1. β-Si<sub>3</sub>N<sub>4</sub>(0001) surface terminated with 6.0 NH<sub>2</sub> and 6.0 NH per nm², band of the C-C stretch of CH3 bonded to C (mixed with the rock of CH3 bonded to C; bend of CH bonded to two C and Ru; one mode per cell) at the reacting site after the step N-H* + Ru(EtCp)(dmpd) → N-Ru(EtCp)* + Hdmpd (dmpd = 2,4-dimethylpentadienyl), simulation cell of 1.5 nm²: GGA-PBEsol (remark: not checked against measurements; the product may have lower forms; rough, from few k-points) infrared intensity (per cell, summed over both in-plane directions) 11 km/mol
2. a-InGaZnO<sub>4</sub> surface at a coverage of 6.9 OH/nm², band of the bend of OH bonded to two Zn (mixed with the bend of OH bonded to Ga; the higher in wavenumber of 2 such; one mode per cell) at the reacting site before the step O-SiH3* + H2O → O-SiH2(OH)* + H2 (earlier: SiH3(NiPr2) binds at O-H and loses NiPr2 as HNiPr2), simulation cell of 1.2 nm²: r2SCAN+rVV10 (remark: not checked against measurements; one small patch, and a learned potential made the glass) infrared intensity (per cell, field normal to the surface) 6.5 km/mol
3. a-SiO<sub>2</sub> surface at a coverage of 4.1 OH/nm², band of the Si-O stretch of O bonded to Hf and Si (the higher in wavenumber of 2 such; one mode per cell) at the reacting site after the step (O)2Hf(NEtMe)2* + H2O → (O)2Hf(NEtMe)(OH)* + HNEtMe (earlier: Hf(NEtMe)4 binds at O-H and loses NEtMe as HNEtMe, then the grafted group loses NEtMe as HNEtMe to another O-H), simulation cell of 1.5 nm²: GGA-PBEsol (remark: not checked against measurements; one small patch, and a learned potential made the glass; the product may have lower forms; rough, from few k-points) infrared intensity (per cell, summed over both in-plane directions) 120 km/mol
4. (NH<sub>2</sub> + H)/AlN(10-10) at full coverage (one NH<sub>2</sub> atop each surface Al, one H atop each surface N), band of the bend of NH bonded to three Al (4 modes per cell) at the reacting site before the step N-H* + HfCl4 → N-HfCl3* + HCl, simulation cell of 0.9 nm²: r2SCAN+rVV10 (remark: not checked against measurements) infrared intensity (per cell, field normal to the surface) 2.4 km/mol